formula & symmetry & case & theory & directional harmonic mean hole mass ⟨1/m$_h$*⟩⁻¹ [m0] & E$_{strain}$ [meV/atom] & avg. in-plane stress (+ = tension) [GPa] \\
\hline
NbVO5 & Cm & +3% biaxial strain in the (001) plane & DFT (PBEsol) & 2.299 & 22.18 & 7.790 \\